* initially bare rutile TiO2(110), after replacing 3.5 O per nm² by S, 1.15 nm² cell: HSE06//r²SCAN+rVV10 (remark: sensitive to the slab's thickness) ΔE_vac vs. the unmodified surface (referenced to the potential deep in the slab) 0.39 eV